HSE06 hybrid DFT run on monoclinic hafnium oxide (#14), sulfur dopant on an oxygen site complexed with an yttrium dopant on a hafnium site, charge 0, spin 1/2, on the O site with 3 Hf at a mean 2.08 Å, about C1 symmetry, nucleus: Hf with 7 O at 2.06 to 2.27 Å and 1 S at 2.76 Å, 2.76 Å from the atom with the most spin (remark: this charge is never the stable one; the isotropic part lacks core polarization) finished: Hf-177 isotropic HFCC = -10.5 MHz, ¹⁷⁷Hf anisotropic hyperfine parameter b (A∥ = a + 2b) = 0.31 MHz
PBEsol on HSE06 geometries run on HZO (#7), strontium dopant on a hafnium site complexed with a tungsten dopant on a hafnium site, polar orthorhombic phase, Hf and Zr in alternate (001) planes, charge -2, spin 1, about C1 symmetry, nucleus: Hf with 7 O at 2.04 to 2.24 Å, 3.47 Å from the atom with the most spin (remark: hardly checked against measurements for such a metal; the isotropic part lacks core polarization) finished: Hf-177 isotropic HFCC = 8.66 MHz, ¹⁷⁷Hf anisotropic hyperfine parameter b (A∥ = a + 2b) = 0.34 MHz